Simulation summary

At the MS0 level, the (100) facet of HfAgZn [P4/nmm] (7.8 Å slab) (remark: doubtful: it includes the strain energy of another functional's geometry) shows a surface energy of 1.7 J/m².
According to HISS, the (100) facet of LaBS3 [P2_1/m] (5.0 Å slab) has an ionization potential of 6.7 eV.